Q: What does HSE06+BSE give for SiC in P3m1?
A: The refractive index at 589 nm with excitons is 2.707.
As measured, SiC (moissanite, P63mc) has a refractive index of 2.67.